PBEsol on HSE06 geometries predicts that the mean line of the regular Al atoms inside the Al0.25Ga0.75N in a stack of SiO2 on the polar planes of Al0.25Ga0.75N (remark: one small model of the interface; the frozen core made Al's shifts 12% off in test molecules) has a standard deviation of the initial-state Al 2p core-level shift across atoms of 0.14 eV. PBEsol on HSE06 geometries predicts that the mean line of the regular Al atoms inside the amorphous Al2O3 in a stack of Al2O3 on (0001) 4H-SiC (remark: one small model of the interface; the frozen core made Al's shifts 12% off in test molecules) has a standard deviation of the initial-state Al 2p core-level shift across atoms of 0.41 eV. PBEsol on HSE06 geometries predicts that the mean line of the regular Al atoms inside the amorphous Al2SiO5 in a stack of Al2SiO5 on (0001)-oriented GaN (remark: one small model of the interface; the frozen core made Al's shifts 12% off in test molecules) has a standard deviation of the initial-state Al 2p core-level shift across atoms of 0.35 eV.